NbW in Pm-3m
functional: HSE06
remark: doubtful: it includes the strain energy of another functional's geometry
ΔE$_f$: -0.02 eV/atom

TaMoIr$_{10}$ in C2/m, #12
functional: vdW-DF-C09
remark: doubtful: it includes the strain energy of another functional's geometry
ΔE$_f$: -0.32 eV/atom

GaPOSe2S in P1
functional: r2SCAN+D3(BJ)
remark: doubtful: it includes the strain energy of another functional's geometry
ΔE$_f$: -0.83 eV/atom

BeHg$_2$Zn$_2$Se$_5$ in I$\bar{4}$m2, #119
functional: PET-OMAD-S (machine-learned potential)
ΔE$_f$: -0.48 eV/atom

YCo$_2$BSi in I4mm, #107
functional: TM
ΔE$_f$: -0.69 eV/atom

AuCu$_4$In$_2$Sn in Pmm2, #25
functional: r²SCAN
ΔE$_f$: 0.04 eV/atom

RhAsTe in Pmn2$_1$, #31
functional: r²SCAN
ΔE$_f$: -0.54 eV/atom

BeZnSi$_2$P$_4$ in I$\bar{4}$, #82
functional: HSE06
ΔE$_f$: -0.40 eV/atom

Cs$_4$Cd$_2$Se$_3$S in Cm, #8
functional: MACE-MPA-0 (machine-learned potential)
ΔE$_f$: -1.02 eV/atom

Fr$_6$Te$_2$SeS in P3, #143
functional: r²SCAN
ΔE$_f$: -1.14 eV/atom

ScCu4Sn in F-43m
functional: PET-MAD-S 1.6 (machine-learned potential)
ΔE$_f$: -0.26 eV/atom

Rh$_2$Cu$_3$Al$_3$ in P$\bar{6}$2m, #189
functional: revTPSS
ΔE$_f$: -0.44 eV/atom